First-principles data

DFT (r2SCAN) predicts that GeO8Zr3 in I-42m has a density ρ of 5.97 g/cm^3, a signed distance to the hull of all other phases (positive above) of 2 meV/atom and a cohesive energy (E_coh) of 6.91 eV/atom.
DFT (r2SCAN) predicts that Ge2HN3 in P-3 has an average volume per atom of 14.5 Å3/atom.
r2SCAN+rVV10 predicts that BeF4V in Cmcm has a largest site-resolved magnetic moment of 2.24 μB, a saturation magnetisation μ_0M_s of 0.00 T and an energy by which FM order is favored over the best competing order of -17 meV per magnetic atom.
G0W0 with spin-orbit coupling predicts that Bi2Li2Na2Sr in R-3m has a computed Eg of 0.77 eV.
derived from AMSET without the carriers' screening of phonons (r2SCAN's bands fitted to HSE06's, with spin-orbit coupling), and from the phonons' Boltzmann equation (r2SCAN+rVV10) gives HgS in C2/c (temperature: 300) a figure of merit zT at 900 K and optimal electron doping, with κl scaled from its 300 K value of 1.10.
DFT (r2SCAN) gives CdDyGa in P-62m an average volume per atom of 21.8 Å3/atom.
r2SCAN+rVV10 gives BiLiTe2 (101) in I41/amd an IP of 5.13 eV.
DFT (r2SCAN) gives Be5Se2Te3 in I-4m2 a density ρ of 4.77 g/cm^3, a signed distance to the hull of all other phases (positive above) of 34 meV/atom and a cohesive energy (E_coh) of 3.71 eV/atom.
DFT (r2SCAN) gives AlRhRuZr in F-43m a density ρ of 8.69 g/cm^3, a signed distance to the hull of all other phases (positive above) of -22 meV/atom, a cohesive energy (E_coh) of 6.22 eV/atom and a D(EF) of 0.05 per eV per atom.
DFT (r2SCAN) gives CaO6Sn2Sr in Pmc21 an electron-phonon coupling strength calculated with r2SCAN for 0.05 added electrons per atom of 0.41, a logarithmic average phonon frequency ω_log at a doping of 0.05 electrons per atom in r2SCAN of 37.7 meV, an anisotropic Tc at a doping of 0.05 electrons per atom (r2SCAN) of 1.7 K and a r2SCAN-calculated critical temperature for superconductivity at an electron doping level of 0.05 per atom of 1.8 K.
DFT (r2SCAN) gives O13Pb4Sn2TeTi (011) in P21 a surface energy per unit area of 0.92 J/m^2.
r2SCAN+D4 gives BiHf in P4/nmm a density ρ of 12.05 g/cm^3, a signed distance to the hull of all other phases (positive above) of 22 meV/atom and a D(EF) of 0.54 per eV per atom.
r2SCAN+rVV10 gives CsRu(CN)3 in I-43m a density ρ of 3.70 g/cm^3, a signed distance to the hull of all other phases (positive above) of -47 meV/atom and a cohesive energy (E_coh) of 5.90 eV/atom.
Boltzmann equation in r2SCAN predicts that O12Rb2Sb2UW in P2 has a wave-like tunneling fraction of the lattice thermal conductivity at 300 K from the Boltzmann transport equation with r2SCAN of 10.00 %, a max/min LTC anisotropy at 300 K (DFT-r2SCAN + BTE) of 4.79, a minimum principal component of κph(300 K) from the BTE at the r²SCAN level of 0.68 W/m·K, a mean relative phonon linewidth at 300 K (r2SCAN) of 2.2 % and an avg. lattice thermal conductivity (LTC) at 300 K with the r2SCAN meta-GGA of 2.27 W/m·K.
r2SCANh gives GaO4V in C2/m a computed smallest direct gap of 3.58 eV, a bandgap calculated with spin–orbit coupling (SOC) of 3.47 eV, a density ρ of 4.56 g/cm^3 and a signed distance to the hull of all other phases (positive above) of 26 meV/atom.
r2SCAN's bands fitted to HSE06's (with spin-orbit coupling) predicts that α-GeTe in R3m (temperature: 900, bands: hse06, carriers: electrons, doping: 19) has a band-gap energy of the bands employed, from HSE06 with spin-orbit coupling (SOC) of 0.61 eV.
r2SCAN+U, harmonic gives CaCu2O2 in I41/amd a lowest optical phonon frequency at Γ from r2SCAN+U (negative if imaginary) of 49 cm⁻¹, an ω_max(Γ) (r2SCAN+U, no LO-TO splitting) of 623 cm⁻¹, a wavenumber of the softest cell-doubling mode from r²SCAN+U (negative when imaginary) of -23 cm⁻¹, a wavenumber of the largest imaginary mode at the r²SCAN+U level (written as negative, 0 if absent) of -23 cm⁻¹ and an upper limit of the r²SCAN+U phonon spectrum of 688 cm⁻¹.
r2SCAN+rVV10 gives Pt3TeZn2 in I4/mmm an enthalpy of formation of -0.46 eV/atom.
r2SCAN+U+rVV10 gives F6K5MnO5TaZr in P4/nmm a largest site-resolved magnetic moment of 4.14 μB, a saturation magnetisation μ_0M_s of 0.00 T and an energy by which FM order is favored over the best competing order of -33 meV per magnetic atom.
r2SCAN+rVV10 gives Te3Th2 (101) in Pnma a surface energy per unit area of 0.63 J/m^2.
DFT (r2SCAN) predicts that O9Sn3W2 in P63/m has an average volume per atom of 16.9 Å3/atom.
Boltzmann equation in r2SCAN predicts that AlAs in P63mc (temperature: 300) has an avg. lattice thermal conductivity (LTC) at 300 K with the r2SCAN meta-GGA of 77.2 W/m·K, a minimum principal component of κph(300 K) from the BTE at the r²SCAN level of 68.09 W/m·K, a max/min LTC anisotropy at 300 K (DFT-r2SCAN + BTE) of 1.20, a mean ratio of phonon line width to phonon frequency at 300 K (DFT-BTE, r2SCAN) of 0.28 % and a wave-like tunneling fraction of the lattice thermal conductivity at 300 K from the Boltzmann transport equation with r2SCAN of 0.12 %. When AlAs (sphalerite, F-43m) is measured, the thermal conductivity is 84 W/(m K) (300 K).
DFT (r2SCAN) predicts that BePt6RhSiTi (118) in I4mm has a surface energy per unit area of 2.06 J/m^2.
DFT (r2SCAN) predicts that gamma-BiB3O6 in P21/c has a density ρ of 6.17 g/cm^3, a signed distance to the hull of all other phases (positive above) of -14 meV/atom and a cohesive energy (E_coh) of 6.09 eV/atom. Experimentally, BiB3O6 (α, C2) has a density of 5.033 g/cm³ (single crystal).